Simulation summary

[r2SCAN meta-GGA] β-silicon nitride: mean electron effective mass = 0.50 m_e; vs experimental value: Si3N4 (amorphous): electron mass = 0.5 m_e (film, approximate value)
[DFT (PBEsol)] HFeO2 in P-1, no. 2, at p = 2 GPa (remark: doubtful): mean electron effective mass = 4.72 m_e
[DFT (PBEsol)] KYS2 in R-3m, no. 166, +1.5% strain along the [11-20] axis, no transverse cell relaxation (remark: doubtful): mean electron effective mass = 0.56 m_e
[GFN1-xTB (tight binding)] Ge3Si7 in Cm: mean electron effective mass = 0.33 m_e
[DFT (PBE)] strontium metaniobate in P4/mmm, no. 123, (001) biaxial strain, ε = +2.25% (remark: doubtful): mean electron effective mass = 0.42 m_e
[DFT (PBEsol)] YAlN2 in I4_1/amd, no. 141: mean electron effective mass = 0.33 m_e
[PBE+D4] ordered Al0.5Ga0.5P in P3m1, no. 156, (0001) biaxial strain, ε = +2%: mean electron effective mass = 0.14 m_e
[rev-vdW-DF2] Al2B2N3P in Pmm2, no. 25, at p = 0.5 GPa: mean electron effective mass = 0.45 m_e
[DFT (PBEsol)] BaSnS2 in P21/c (remark: doubtful): mean electron effective mass = 0.34 m_e
[DFT-LDA] ordered Ga1.5Al0.5O3 in R3, no. 146, +3% biaxial (0001) strain at constant perpendicular cell length: mean electron effective mass = 0.22 m_e
[GLLB-SC] cotunnite-type stannous chloride, (100) biaxial strain, ε = +1.5% (remark: doubtful): mean electron effective mass = 1.13 m_e
[r2SCAN meta-GGA] Li8TiGeO8 in Amm2, no. 38: mean electron effective mass = 1.13 m_e